## zinc-blende GaAs in F-43m, Sn on Ga's site next to interstitial H, charge 0, atom: As with 3 Ga at 2.45 Å and 1 Sn at 2.83 Å, 2.8 Å from the defect
r2SCAN results
Bader charge of As (ground state): -0.67 e
change in the Bader charge of As (from the perfect crystal): 0.00 e